First-principles data

B2GP-PLYP-D3(BJ)//ωB97X-D3(BJ) run on gas-phase dissociative electron attachment e⁻ + Si(OH)(OEt) → Si(OH)⁻ + OEt (remark: not checked against measurements; a structure keeps a stray imaginary mode) finished: thermochemical threshold energy at 0 K = 4.46 eV
r2SCAN-D4//ωB97X-D3(BJ) run on gas-phase ion-pair formation e⁻ + ZnCl(OiPr) → ZnCl⁻ + OiPr⁺ (rearranged) + e⁻ (remark: not checked against measurements) finished: thermochemical threshold energy at 0 K = 7.08 eV
CCSD(T)//ωB97X-D3(BJ) run on W(O)H + H⁺ + 2e⁻ channel in the electron ionization of gas-phase W(O)H2 (remark: not checked against measurements; some of this molecule's thresholds have a large triples correction) finished: thermochemical threshold energy at 0 K = 16.91 eV
CCSD(T)//ωB97X-D3(BJ) run on gas-phase dissociative electron attachment e⁻ + SiMe2(OEt) → SiMe(OEt) + CH3⁻ (remark: not checked against measurements) finished: thermochemical threshold energy at 0 K = 2.10 eV
r2SCAN-D4//ωB97X-D3(BJ) run on the gas-phase dissociative electron attachment e⁻ + TaCl4(OCH2CF3) → TaCl3(OCH2CF3) + Cl⁻ (remark: not checked against measurements) finished: thermochemical threshold energy at 0 K = 0.43 eV
ωB97M-V//ωB97X-D3(BJ) run on dissociative electron attachment to gas-phase BH2(PH3) yielding H⁻ and BH(PH3) (remark: not checked against measurements) finished: thermochemical threshold energy at 0 K = 3.46 eV
B2GP-PLYP-D3(BJ)//ωB97X-D3(BJ) run on gas-phase dissociative electron attachment e⁻ + SH(OEt) → S(OEt) + H⁻ (remark: not checked against measurements) finished: thermochemical threshold energy at 0 K = 2.63 eV
B2GP-PLYP-D3(BJ)//ωB97X-D3(BJ) run on the gas-phase dissociative electron attachment e⁻ + CoBr2 → CoBr⁻ + Br (remark: not checked against measurements; a ground state's spin is unsure) finished: thermochemical threshold energy at 0 K = 2.28 eV
PBE0-D3(BJ)//ωB97X-D3(BJ) run on gas-phase dissociative ionization e⁻ + SiH3(hfac) → SiH3 + hfac⁺ (rearranged) + 2 e⁻, hfac: hexafluoroacetylacetonato (remark: not checked against measurements) finished: thermochemical threshold energy at 0 K = 13.99 eV
CCSD(T)//ωB97X-D3(BJ) run on gas-phase electron-impact dissociative ionization e + PCl2(NCO) → PCl2⁺ + NCO + 2e (remark: not checked against measurements) finished: thermochemical threshold energy at 0 K = 12.16 eV
B2GP-PLYP-D3(BJ)//ωB97X-D3(BJ) run on gas-phase DEA pathway from NiPr to the fragment anion CH3⁻ and its neutral counterpart CH3CHN, parent molecule: isopropylnitrene (remark: not checked against measurements) finished: thermochemical threshold energy at 0 K = 0.86 eV
ωB97M-V//ωB97X-D3(BJ) run on IrCl2Br⁺ + Br + 2e⁻ channel in electron ionization of gaseous IrCl2Br2 (remark: not checked against measurements; a ground state's spin is unsure) finished: thermochemical threshold energy at 0 K = 11.18 eV
PBE0-D3(BJ)//ωB97X-D3(BJ) run on dipolar dissociation (DD) channel e⁻ + P(OH)2 → [OH]⁻ + [P(OH)]⁺ + e⁻ (gas phase) (remark: not checked against measurements) finished: thermochemical threshold energy at 0 K = 10.95 eV
ωB97M-V//ωB97X-D3(BJ) run on formation of the AlBr⁺/I⁻ ion pair in electron collisions with free AlBrI molecules (remark: not checked against measurements) finished: thermochemical threshold energy at 0 K = 7.54 eV
B2GP-PLYP-D3(BJ)//ωB97X-D3(BJ) run on ReO⁺ + F + 2e⁻ channel in electron ionization of gaseous ReOF (remark: not checked against measurements; a ground state's spin is unsure) finished: thermochemical threshold energy at 0 K = 14.65 eV
r2SCAN-D4//ωB97X-D3(BJ) run on Co⁺ + I + 2e⁻ channel of gas-phase CoI electron ionization (remark: not checked against measurements; includes a large, rough spin-orbit shift) finished: thermochemical threshold energy at 0 K = 10.78 eV
B2GP-PLYP-D3(BJ)//ωB97X-D3(BJ) run on dissociative electron attachment to gas-phase SiFClI yielding F⁻ and SiClI (remark: not checked against measurements) finished: thermochemical threshold energy at 0 K = 1.33 eV
ωB97M-V//ωB97X-D3(BJ) run on gas-phase dissociative electron attachment e⁻ + TaF4(NHtBu) → TaF3(NHtBu)⁻ + F (remark: not checked against measurements) finished: thermochemical threshold energy at 0 K = 4.74 eV
PBE0-D3(BJ)//ωB97X-D3(BJ) run on dissociative electron attachment to gas-phase N2O yielding NO⁻ + N, parent molecule: nitrous oxide (remark: not checked against measurements) finished: thermochemical threshold energy at 0 K = 4.92 eV
B2GP-PLYP-D3(BJ)//ωB97X-D3(BJ) run on gas-phase electron-impact dissociative ionization Hf(SiH3)Cl3 + e⁻ → SiH3⁺ + HfCl3 + 2e⁻ (remark: not checked against measurements) finished: thermochemical threshold energy at 0 K = 10.72 eV
B2GP-PLYP-D3(BJ)//ωB97X-D3(BJ) run on formation of the OsOF2⁺/O⁻ ion pair in electron collisions with free OsO2F2 molecules (remark: not checked against measurements) finished: thermochemical threshold energy at 0 K = 13.42 eV
PBE0-D3(BJ)//ωB97X-D3(BJ) run on dissociative electron attachment to gas-phase SnH3(OH) producing SnH3⁻ and OH (remark: not checked against measurements) finished: thermochemical threshold energy at 0 K = 1.87 eV
ωB97M-V//ωB97X-D3(BJ) run on SiCl(OH)2 + Cl⁺ + 2e⁻ channel in the electron ionization of gas-phase SiCl2(OH)2 (remark: not checked against measurements) finished: thermochemical threshold energy at 0 K = 17.99 eV
PBE0-D3(BJ)//ωB97X-D3(BJ) run on formation of the SiHCl⁺/Cl⁻ ion pair in electron collisions with free SiHCl2 molecules (remark: not checked against measurements) finished: thermochemical threshold energy at 0 K = 9.00 eV
B2GP-PLYP-D3(BJ)//ωB97X-D3(BJ) run on gas-phase dissociative attachment (e + TiF4(NH3) → F + TiF3(NH3)⁻, anion made up of weakly associated fragments) (remark: not checked against measurements; a ground state's spin is unsure) finished: thermochemical threshold energy at 0 K = 5.39 eV
ωB97M-V//ωB97X-D3(BJ) run on dipolar dissociation (DD) channel e⁻ + Zr(SiH3)Cl3 → [SiH3]⁻ + [ZrCl3]⁺ + e⁻ (gas phase) (remark: not checked against measurements) finished: thermochemical threshold energy at 0 K = 8.78 eV
r2SCAN-D4//ωB97X-D3(BJ) run on the gas-phase ion-pair formation e⁻ + Mo(C4H6)(CO) → Mo(C4H6)⁻ + CO⁺ + e⁻, ligand: butadiene (remark: not checked against measurements; a ground state's spin is unsure) finished: thermochemical threshold energy at 0 K = 15.47 eV
r2SCAN-D4//ωB97X-D3(BJ) run on electron-induced ion-pair dissociation of gaseous AgCl(CO) into CO⁺ and AgCl⁻ (remark: not checked against measurements) finished: thermochemical threshold energy at 0 K = 13.57 eV
ωB97M-V//ωB97X-D3(BJ) run on electron-induced ion-pair dissociation of gaseous Pt(CO)2(PH3) into CO⁺ and Pt(CO)(PH3)⁻ (remark: not checked against measurements; unsure, as CCSD(T) disagrees) finished: thermochemical threshold energy at 0 K = 15.11 eV
r2SCAN-D4//ωB97X-D3(BJ) run on dissociative electron attachment to gas-phase SiFBr2 yielding F⁻ and SiBr2 (remark: not checked against measurements) finished: thermochemical threshold energy at 0 K = 1.59 eV
B2GP-PLYP-D3(BJ)//ωB97X-D3(BJ) run on gas-phase dissociative electron attachment e⁻ + Ru(CO)4(NCMe) → Ru(CO)3(NCMe)⁻ + CO, NCMe: acetonitrile (remark: not checked against measurements) finished: thermochemical threshold energy at 0 K = 0.32 eV
CCSD(T)//ωB97X-D3(BJ) run on gas-phase dissociative electron attachment e⁻ + SeCl(OEt) → SeCl⁻ + OEt (remark: not checked against measurements; a structure keeps a stray imaginary mode) finished: thermochemical threshold energy at 0 K = -0.02 eV